Computed values

r²SCAN+U predicts that CsMo2O13P3 (P21) (remark: the magnetic order is undecided) has a largest atom-resolved magnetic moment of 0.43 μ_B, a μ_0M of 0.04 T and an E(lowest non-FM order) − E(FM) of -3 meV per magnetic atom.
GGA-PBE predicts that B2Co5P (I4/mcm) has a formation energy of -0.35 eV atom⁻¹.
r²SCAN predicts that B3BeIrW (Pmn21) (no spin) has a calculated energy band gap of 0.00 eV.
r²SCAN+rVV10 predicts that Au3Bi2CsK2 (R-3m) has a crystallographic density D_x of 7.94 g cm⁻³, a formation energy with respect to competing phases of -15 meV/atom and an E_coh of 2.83 eV atom⁻¹.
optB86b-vdW gives AgBr3Na2 (P4/nmm) a formation energy of -1.18 eV atom⁻¹.
PBEsol+DMFT at 600 K, paramagnetic gives Fe2O9RuSr3 (P4/mmm) (double counting: following, kelvin: 600) a band gap of the paramagnetic state from DMFT of 0.0 eV, a largest long-lived local moment along one axis in paramagnetic DMFT of 3.6 μ_B and a largest equal-time local moment ⟨m_z²⟩^(1/2) from dynamical mean-field theory (DMFT) of 3.74 μ_B.
r²SCAN+U gives CrFeMnO6Tc (R3) a crystallographic density D_x of 5.63 g cm⁻³.
r²SCAN gives RbHF2·H2O (Pc) a formation energy of -1.79 eV atom⁻¹.